Computed values

* stishovite (SiO2) [P42/mnm]: DFT-LDA (remark: doubtful: it includes the strain energy of another functional's geometry) relative energy E_rel (reference: P41212 structure) -0.47 meV/atom